| crystal | space group | theory | calculated electronic band gap [eV] |
|---|---|---|---|
| HfZr2TiN4 | P-6m2 | vdW-DF3-opt2 | 0.00 |